Calculated properties

| crystal | space group | case | method | remark | surface energy [J/m²] |
|---|---|---|---|---|---|
| ordered InP0.75As0.25(11-20) | R3m | 6.3 Å slab | HSE06 | - | 0.68 |
| Sc3Pd2 | P4/mmm | (110) surface, 6.9 Å film | SevenNet-0 (machine-learned potential) | - | 0.93 |
| Ag3Cu(100) | P4/nmm | 7.1 Å slab | r2SCAN | - | 1.17 |
| Mg3Ru2PtSn3 | P-62m | (10-10) surface, 12.9 Å film | PBEsol | - | 1.20 |
| TiTaW(11-20) | P3m1 | 9.0 Å slab | SevenNet-0 (machine-learned potential) | - | 2.49 |
| caesium sulfide (Cs2S) | Pnma | (001) surface, 15.4 Å slab | r2SCAN | - | 0.19 |
| SrPdIn | P-62m | (10-10) surface, 6.5 Å film | r²SCAN+D3(BJ)-ATM | - | 0.89 |
| YbRu2Ge2(100) | I4/mmm | 6.3 Å slab | PBEsol | - | 1.97 |
| Ca2AlSi(010) | Amm2 | 11.1 Å slab | r²SCAN+D3(BJ)-ATM | - | 1.08 |
| RbAuSeS2(100) | C2/c | 9.1 Å slab | PBEsol | doubtful: the cells may differ in a second way, such as a distortion that only some of them made, so their differences needn't come from the stated change | 0.21 |
| silver copper sulfide (AgCuS) | Pnma | (100) surface, 4.0 Å slab | BLYP+D3 | doubtful: it includes the strain energy of another functional's geometry | 1.51 |
| PtCuAl4(001) | C2/m | 21.1 Å slab | PET-OMAD-S (machine-learned potential) | - | 1.83 |